{"formula": "AgCd2AlTe4", "sg": "I-42m", "case": "Bi substituting for Te, 1 in 16", "xc": "DFT (LDA)", "remark": "doubtful", "net magnetic moment of the simulation cell (spin only) [μ_B]": 0.267, "largest single-site spin moment (m_max) [μ_B]": 0.122}